Simulation summary

Calculations on atomic oxygen incorporated interstitially just below the Si-terminated (111) facet of C54 TiSi2 (axes a < b < c, the most weakly bound atom of an adsorbed layer of 4.4 O atoms/nm² (3 per cell), with the others left on the surface, most stable site 2.15 to 4.3 Å deep) with r2SCAN+rVV10 on rescaled rev-vdW-DF2 geometries (remark: the same calculation in rev-vdW-DF2 missed its lab check on pure metals; the clean surface is partly reconstructed) yield an E_rel with respect to O_ads of 2.28 eV.

Calculations on oxygen interstitial in the subsurface region of Al3Ta(110) (Al-terminated) (weakest-bound of 3 O_ads per cell (4.3 nm⁻²) taken to its lowest-energy site with depth between 2.15 and 5 Å, the rest remaining O_ads) with BEEF-vdW on rescaled rev-vdW-DF2 geometries (remark: the same calculation in rev-vdW-DF2 missed its lab check on pure metals) yield an E_rel with respect to O_ads of 2.75 eV.

Calculations on subsurface interstitial O under the Al-terminated γ-TiAl(110) surface (indices of the four-atom cell, the most weakly bound atom of an adsorbed layer of 4.4 O atoms/nm² (3 per cell), with the others left on the surface, most stable site 2.15 to 5 Å deep) with r2SCAN+rVV10 on rescaled rev-vdW-DF2 geometries (remark: the same calculation in rev-vdW-DF2 missed its lab check on pure metals; the slab may have a lower magnetic state) yield an E_rel with respect to O_ads of 0.72 eV.

Calculations on atomic oxygen occupying a subsurface interstice of aluminum/scandium-terminated Al3Sc(111) (most favorable subsurface site in the top 2.15 Å for the most weakly adsorbed atom at a coverage of 10.3 O atoms per nm² (9 per supercell), the rest left on the surface) with rev-vdW-DF2 (remark: this method missed its lab check on pure metals; the layer reconstructs the surface, and other reconstructions may be lower) yield an E_rel with respect to O_ads of -0.27 eV.